Computed values

H interstitial in 1:1:2 (In:Ga:Zn) amorphous In-Ga-Zn oxide, 162-atom cell, configuration 1, Fermi energy at the conduction band edge, ½H2 reference / r2SCAN (remark: a learned potential made the glass; the activation energy is too high, to judge by measurements) / lowest formation energy plus long-range migration barrier (charge +1): 0.08 eV
interstitial H in non-crystalline Ga-Zn oxide of metal ratio Ga:Zn = 1:1, 162-atom cell, configuration 2, Fermi energy at the conduction band edge, ½H2 reference / DD-PBE0 (remark: a learned potential made the glass; the activation energy is too high, to judge by measurements) / lowest formation energy plus long-range migration barrier (charge +1): 1.40 eV
an O vacancy in amorphous In-Zn oxide (In:Zn = 1:5), 150-atom sample no. 2, Fermi level at the conduction band minimum, against ½O2 / HSE06 (relaxed in HSE06) (remark: a learned potential made the glass; not checked against measurements; a lower path may be missing) / lowest formation energy plus long-range migration barrier (charge +2): 3.22 eV
oxygen vacancy in amorphous indium–gallium oxide (In:Ga atomic ratio 1:2), 180-atom cell, configuration 1, Fermi energy at the conduction band edge, ½O2 reference / HSE06 (relaxed in HSE06) (remark: a learned potential made the glass; not checked against measurements; a lower path may be missing) / lowest formation energy plus long-range migration barrier (charge +2): 3.55 eV
an O vacancy in amorphous In-Ga-Zn oxide (In:Ga:Zn = 1:3:2), 168-atom sample no. 1, Fermi level at the conduction band minimum, against ½O2 / HSE06 (remark: a learned potential made the glass; not checked against measurements; corrected for the glass's own relaxation) / lowest formation energy plus long-range migration barrier (charge +2): 4.31 eV
interstitial H in amorphous In-Ga-Zn oxide (In:Ga:Zn = 3:2:1), 174-atom sample no. 5, Fermi level at the conduction band minimum, against ½H2 / HISS (remark: a learned potential made the glass; the activation energy is too high, to judge by measurements) / lowest formation energy plus long-range migration barrier (charge +1): 0.60 eV
an O vacancy in amorphous In-Ga-Zn oxide (In:Ga:Zn = 1:2:1), 171-atom sample no. 7, Fermi level at the conduction band minimum, against ½O2 / r2SCAN (remark: a learned potential made the glass; not checked against measurements) / lowest formation energy plus long-range migration barrier (charge +2): 3.95 eV
interstitial hydrogen in amorphous InGaZnO4, 168-atom cell, configuration 1, Fermi energy at the conduction band edge, ½H2 reference / HSE06 (remark: a learned potential made the glass; the activation energy is too high, to judge by measurements; the highest saddle's energy is only estimated) / lowest formation energy plus long-range migration barrier (charge +1): 0.37 eV
interstitial H in non-crystalline In-Ga oxide of metal ratio In:Ga = 3:1, 180-atom cell, configuration 1, Fermi energy at the conduction band edge, ½H2 reference / r2SCAN (remark: a learned potential made the glass; the activation energy is too high, to judge by measurements) / lowest formation energy plus long-range migration barrier (charge +1): -0.25 eV
an O vacancy in amorphous In-Ga-Zn oxide (In:Ga:Zn = 4:1:1), 174-atom sample no. 5, Fermi level at the conduction band minimum, against ½O2 / HSE06 (remark: a learned potential made the glass; not checked against measurements; the highest saddle's energy is only estimated; a lower path may be missing) / lowest formation energy plus long-range migration barrier (charge +2): 3.25 eV
oxygen vacancy in amorphous gallium–zinc oxide (Ga:Zn atomic ratio 1:5), 150-atom cell, configuration 3, Fermi energy at the conduction band edge, ½O2 reference / HISS (remark: a learned potential made the glass; not checked against measurements) / lowest formation energy plus long-range migration barrier (charge +2): 5.86 eV
oxygen vacancy in amorphous In–Ga–Zn–O (In:Ga:Zn = 10:1:1), 177-atom cell, configuration 5, Fermi energy at the conduction band edge, ½O2 reference / r2SCAN (remark: a learned potential made the glass; not checked against measurements) / lowest formation energy plus long-range migration barrier (charge +2): 2.34 eV
oxygen vacancy in amorphous In–Ga–Zn–O (In:Ga:Zn = 1:3:6), 154-atom cell, configuration 8, Fermi energy at the conduction band edge, ½O2 reference / r2SCAN (remark: a learned potential made the glass; not checked against measurements) / lowest formation energy plus long-range migration barrier (charge +2): 3.27 eV
interstitial H in non-crystalline In-Ga oxide of metal ratio In:Ga = 1:5, 180-atom cell, configuration 8, Fermi energy at the conduction band edge, ½H2 reference / HISS (remark: a learned potential made the glass; the activation energy is too high, to judge by measurements) / lowest formation energy plus long-range migration barrier (charge +1): 1.21 eV
H interstitial in 5:1:3 (In:Ga:Zn) amorphous In-Ga-Zn oxide, 168-atom cell, configuration 3, Fermi energy at the conduction band edge, ½H2 reference / HISS (remark: a learned potential made the glass; the activation energy is too high, to judge by measurements) / lowest formation energy plus long-range migration barrier (charge +1): 0.42 eV